Calculated properties

Calculations on Ir3PtCoNi in No. 7 (2 + 2 superlattice) with DFT-PBEsol yield a formation energy of 0.09 eV atom⁻¹.
Calculations on Ti6HfAl in No. 187 (1 + 1 superlattice) with vdW-DF3-opt1 (remark: doubtful: it includes the strain energy of another functional's geometry) yield a formation energy of -0.07 eV atom⁻¹.